Compound; Space group; Case; Theory; Remark; Result
O vacancy near the interface of SiO2 on both polar faces of 4H-SiC; -; 3.1 Å into the amorphous SiO2 from interface 1, the Si face, (0001), of 4H-SiC against SiO2, total charge 0, reaction: Si-Si + a free H atom → Si• + H-Si, or a bridge of H; r²SCAN+rVV10; "one path at one site in one model; not checked against measurements"; "saddle-point energy relative to the neutral site and a free H atom 0.81 eV; final-state energy vs. neutral site plus a gas-phase H atom -1.12 eV"
amorphous In-Ga oxide (In:Ga = 1:2); -; "In atom (with a share of the trapped electrons; neighbours O at 2.17, 2.29, 2.31 and 2.34 Å; nearest metal Ga at 2.60 Å; 3.25 Å from the defect) at interstitial H (charge -1; as a hydroxyl; nearest metals Ga at 2.4 Å, Ga at 2.5 Å, Ga at 2.6 Å, Ga at 2.6 Å and In at 2.8 Å)"; r2SCAN meta-GGA; "a learned potential made the glass; metals trap two of the electrons, and in HSE06 such forms are almost never as stable as charge +1; includes a lasting rearrangement of the glass"; excess s-electron population in the atomic sphere over that of the same atom in the absence of the defect 0.16
reaction Ti(C6H6)2* → Ti(cyclo[CCHCHCHCHCH])(C6H6)* + H* on Si/Ti-terminated C54-TiSi2(131) (axes a < b < c); -; -; rev-vdW-DF2; the barrier may be too low, as DFT didn't follow the whole path; "TS C···H distance (bond cleavage) 1.69 Å; abs(ν_imag) at the TS, rigid slab 494 cm^-1; Bader charge on the adsorbate in the transition state (net) -0.55 e; change in forward activation energy on including zero-point energy -0.15 eV"
AlSb; F-43m, no. 216; silver interstitial (Ag(i)), Δμ_i = 0 for all elements, relative to the elemental phases; HSE06 hybrid DFT; "a lower state may be missing; the guest may have taken a host atom's site; not checked against measurements"; ΔE_f(q = -1) with the Fermi energy at the VBM 3.19 eV
the gas-phase silylation RhCl(PF3)2 + SiHCl3 → Rh(SiCl3)(PF3)2 + HCl; -; -; r²SCAN-D4//ωB97X-D3(BJ); not checked against measurements; singlet TS enthalpy at 298 K with respect to the isolated reactants (step 1 of 2) -62.6 kJ mol⁻¹
initially bare Ag(100), after adsorbing 9.0 O per nm²; -; reaction H2O(g) → O(surface) + H2(g), 1.33 nm² cell; rev-vdW-DF2//r²SCAN+rVV10; "r2SCAN+rVV10 missed its lab check; a rebuilt layer, which a real surface needn't reach"; mean energy change of the reaction on going from zero to this coverage 1.84 eV
dissociation of AlCl3* into AlCl2* and Cl* on the Al-terminated θ-CuAl2(001) surface precovered with 6.8 I atoms/nm²; -; A = 1.46 nm²; optB88-vdW//rev-vdW-DF2; "the same calculation in rev-vdW-DF2 missed its lab check on clean surfaces' barriers; the saddle has no imaginary mode on a rigid slab; the surface itself rearranges; the layer rearranges into a higher form than its reference, and a lower one may exist; any barrier to entering the layer is left out"; apparent activation barrier, referenced to the gas-phase reactant 0.24 eV
the aqueous cleavage of the Si-Ge bond of SiH(GeH3)(OH)-GeH3 (a cluster model of SiGe) by NH2O⁻; -; 3 further explicit waters, etchant at 1 mol/L, associative path; B3LYP-D4/C-PCM; "this method missed its lab check; ωB97M-V's barriers for Ge and SiGe are far above those from measured etch rates"; rise in G at 25 °C evaluated between the same two points as the ωB97M-V barrier 51.3 kJ mol⁻¹
alpha-Al2O3; -; iron interstitial (Fe(i)), defect charge +1, spin magnetic moment 3 μ_B; HSE06 hybrid DFT; -; "nearest-neighbor Fe–O distance (4 O atoms) 2.06 Å; Fe–O bond-stretching force constant (4 nearest O neighbours) 7.7 eV/Å²; Fe–O distance (5th to 6th nearest O atoms) 2.07 Å; bond-stretching force constant k between Fe and its 5th through 6th closest O atoms 7.8 eV/Å²; nearest-neighbor Fe–Al distance (2 Al atoms) 2.19 Å; Fe–Al bond-stretching force constant (2 nearest Al neighbours) 10.5 eV/Å²"
amorphous-phase Hf2Si2O5N2; -; reaction Si-N + H2 → Si-H + H-N of one molecule with one Si-N bond, at one 1.68 Å bond picked as typical, with the attacked Si bonded to 2 O and 2 N, and the leaving N to 2 Si and 1 Hf at angles of 126° and 134° to the bond; r²SCAN+rVV10; "barely checked against measurements; a learned potential made the glass; probably about 0.2 eV too low, to judge by coupled cluster on molecules; the search is unsure in glasses with a metal; the attacked bond doesn't fully break; a higher saddle may lie on the way"; "energy of the transition state with respect to the separated reactants (free molecule and glass) 2.69 eV; barrier to reaction from the molecule's energetically most favourable state beside the bond 1.79 eV"
ZrB2; P6/mmm; Ta migration by the vacancy mechanism, on Zr's site, paired with a vacancy of Zr; r2SCAN meta-GGA; -; "q_Bader(Ta) at the transition state 1.36 e; Ta magnetic moment at the saddle point 0 μB; V_rel (saddle point) 0.1 Å3; minimum Ta-B distance at the transition state 2.19 Å; minimum Ta-Zr distance at the transition state 2.76 Å"
In2O3 with an amorphous structure; -; "O atom (bonded to 4 In; 2.60 Å from the defect) at an O vacancy holding two H (charge +2; as one H on metal and a hydroxyl; the missing O was bonded to 4 In; nearest metals In at 2.1 Å, In at 2.1 Å, In at 2.4 Å, In at 2.6 Å and In at 3.5 Å)"; HSE06 on r²SCAN geometries; "such values missed their lab check; a learned potential made the glass"; C_Q (e²qQ/h) of ¹⁷O 2.35 MHz